First-principles data

When the reaction O-Ni(acac)* + H2O + H2O → O-Ni(OH)* + Hacac + H2O (co-reactant's ligand exchange; following O-H* + Ni(acac)2 → O-Ni(acac)* + Hacac; the grafted Ni is bonded to one O and one OH of the surface) on SiO2(101) surface (α-cristobalite) bearing 4.9 OH/nm² as single silanols (surface supercell of 1.63 nm²) is calculated with r²SCAN+rVV10 (remark: this method missed its lab check on barriers; no saddle was found), the activation energy from the adsorbed state is 2.92 eV. When the reaction Si2H5* + H* → SiH2* + SiH4(g) (elimination from an adsorbed fragment; the group's SiH3 leaves with the other site's H, and its Si atom bonds to that site) at the two atoms of one dimer (Ge-Si2H5 and Ge-H) on hydrogen-passivated (2×1) reconstruction of the germanium (001) surface, outside the reaction site (surface supercell of 2.56 nm²) is calculated with RPBE//r²SCAN+rVV10 (remark: not checked against measurements; a lower path may exist; a spin crossing wasn't calculated), the Ea, largest rise from a local minimum to a saddle point is 2.17 eV and the E_rev‡, largest minimum-to-saddle rise is 1.07 eV.